First-principles data

* cubic CmO₂ (Fm3̄m), (110) surface plane, 9.5 Å thin film: hybrid DFT (HSE06) (remark: doubtful: it includes the strain energy of another functional's geometry) surface energy per unit area 0.95 J/m2
* Au12Ag3Al (P4/mmm): TM average DOS within approximately ±0.4 eV of the Fermi level 0.302 states/eV per atom
* tetragonal Al8 Hf2 Ir1 (P4/mmm), neutral carbon interstitial (Cᵢ), 33 atoms per supercell: DFT-PBEsol average DOS within approximately ±0.4 eV of the Fermi level 0.373 states/eV per atom
* YPdTl (P31m), neutral Pd vacancy (next to 3 Tl and 6 Y), 27-atom cell, from the pure elements: PET-OMat-S (machine-learned potential) formation energy 1.79 eV
* trigonal Ge3 Ti5 (P3̄1m), tin substitutional on germanium (Sn_{Ge}), sublattice concentration 1/18: PET-MAD-S 1.6 (machine-learned potential) substitutional energy 1.24 eV
* monoclinic B1 Ba1 Bi1 O4 (C2/m): DSH calculated widest DOS gap near the Fermi level EF 5.327 eV, calculated energy of the lowest unoccupied state relative to the highest occupied state 5.327 eV
* B-Ta₂O₅, neutral oxygen interstitial (Oᵢ), 28-atom simulation cell, Ta-rich chemical potentials: PET-OMat-S (machine-learned potential) formation energy 5.82 eV
* cubic Au4 Ge1 Sb3 (Pm3̄m), neutral antimony on the germanium site (Sb_{Ge}), 32 atoms per supercell: DFT (r2SCAN) average outward movement of the atoms coordinating the defect site 0.104 Å, largest displacement of a host atom 0.104 Å
* monoclinic Cu1 La2 Ni1 Pd1 (P2₁/m), (010) surface plane, 6.2 Å thin film: DFT (r2SCAN) average distance from each atom to its closest neighbor 2.646 Å, film thickness t from the outermost nuclear positions 4.104 Å, shortest nearest-neighbor distance 2.430 Å
* monoclinic Ba2 Ge1 O6 Sn1 (P2₁): DFT-PBEsol reciprocal of the direction-averaged inverse hole effective mass 3.924 m0, ΔE_mix vs. P212121 BaGeO₃ and P212121 BaSnO₃ 11.71 meV atom⁻¹
* rhombohedral Hf1 Te6 V1 Zr1 (R3): r2SCAN+D3(BJ)-ATM (remark: doubtful: it includes the strain energy of another functional's geometry) formation enthalpy -0.81 eV/atom
* tetragonal Se4 Ti5 (I4/m), ruthenium substitutional on titanium (Ru_{Ti}) (7-fold site), sublattice concentration 1/15: HSEsol average DOS within approximately ±0.4 eV of the Fermi level 0.463 states/eV per atom
* rhombohedral Al1 P1 S1 Zn1 (R3m): r2SCAN+D3(BJ)-ATM reciprocal of the direction-averaged inverse hole effective mass 0.389 m0
* triclinic As1 Ga2 In3 Sb4 (P1), lead substitutional on indium (Pb_{In}) (next to 1 As and 3 Sb), sublattice concentration 1/9: optB88-vdW (remark: doubtful: it includes the strain energy of another functional's geometry) substitutional energy 0.69 eV
* trigonal N2 S1 Th2 (P3̄m1), (112̄0) surface plane, 15.9 Å thin film: hybrid DFT (HSE06) E_vac − E_VBM 4.12 eV
* Pd4AuSn (C2/m), (100) surface, 12.5 Å film: DFT-PBEsol average DOS within approximately ±0.2 eV of the Fermi level 0.456 states/eV per atom